First-principles data

compound; symmetry; case; theory; result
La2YSn; P4/mmm; neutral Y vacancy, 32-atom cell; DFT-r2SCAN; DOS within ~0.4 eV of E_F 1.177 states/eV per atom
Y₂SnN; R3̄m; -; optPBE-vdW; DOS within ~0.4 eV of E_F 0.324 states/eV per atom
ZrTe₂; P6₃mc; Y dopant on a Zr site (Y_Zr), dopant: Y, 25%; r2SCAN+D3(BJ); DOS within ~0.4 eV of E_F 0.328 states/eV per atom
SrAuZn₁₁; P1̄; neutral Zn vacancy (V_Zn) (next to 1 Au, 1 Sr and 12 Zn), supercell size: 26 atoms; r2SCAN+SOC; DOS within ~0.4 eV of E_F 0.318 states/eV per atom
Pt₂CuGa; I4/mmm; -; HISS; DOS within ~0.4 eV of E_F 0.200 states/eV per atom
NbMo₃; P4/mmm; -; DFT-HSE06; DOS within ~0.4 eV of E_F 0.410 states/eV per atom
Mg2ScZn; F-43m; neutral Sc vacancy, 32-atom cell; DFT-HSE06; DOS within ~0.4 eV of E_F 0.371 states/eV per atom
Ba₃NbCr₂O₉; P3̄m1; neutral Nb antisite on the Cr site (Nb_Cr), supercell size: 30 atoms; DFT-PBEsol; "DOS within ~0.4 eV of E_F 0.117 states/eV per atom; electron spin polarization in an energy window around E_F -19.50 %; net spin magnetisation per cell 2.999 Bohr magnetons; maximum site-projected spin moment 2.261 Bohr magnetons"